Q: What does rev-vdW-DF2 give for Sn3SiC4 in P-6m2?
A: The volume per atom is 15.8 Å³/atom.

Q: What does HSE06 hybrid DFT give for intermetallic Nb3Ga2 in P4/mbm, #127 (using the Hf3Ga2 cell parameters)?
A: The N(E) within ~0.2 eV of EF is 0.378 states/eV per atom.

Q: What does HSE06+D3 give for C4H10N4S2 in P-1, #2 (at 4 GPa)?
A: The calculated E_gap is 4.45 eV.

Task: estimate the HSE06 hybrid DFT result for BaGdO6I in P312 (remark: doubtful: it includes the strain energy of another functional's geometry).
Answer: ΔEf -1.96 eV atom⁻¹

Task: estimate the r2SCAN meta-GGA result for intermetallic TaCoRuAl5 in Pmm2, #25.
Answer: ΔEf -0.35 eV atom⁻¹

Task: estimate the HSE06 hybrid DFT result for intermetallic Ba5Sr3Ca2Zn2 in I4mm, #107 (I4mm ordering, 29% unlike pairs).
Answer: calculated E_gap 0.00 eV

Task: estimate the HSE06 hybrid DFT result for Cd4 Ge1 Te5 in R-3m, #166.
Answer: calculated E_gap 0.00 eV

Task: estimate the r2SCAN meta-GGA result for EuCu4Sn2 in I4/mcm.
Answer: compression modulus 90 GPa

Task: estimate the r2SCAN+SOC result for intermetallic SrGaBi2 in P4/mmm, #123.
Answer: ΔEf -0.43 eV atom⁻¹

Task: estimate the DFT-LDA result for hafnium palladium oxide (HfPd2O6) in P-31m, #162.
Answer: hole conductivity effective mass (directional harmonic mean) 1.317 mₑ, VRH shear modulus G 97.99 GPa, Hill-averaged Young's modulus 258.6 GPa, elastic tensor component C11 391.5 GPa and elastic tensor component C12 200.1 GPa

Task: estimate the HSE06 hybrid DFT result for sodium scandium ruthenium hydride (NaScRuH6) in F-43m, #216 (using the NaLaRuH6 cell parameters).
Answer: calculated minimum direct band gap 3.430 eV

Q: What does HSE06 hybrid DFT give for Zn2Sb2O7 in C2/m (+1.2% uniaxial strain along [001])?
A: The calculated E_gap is 3.46 eV.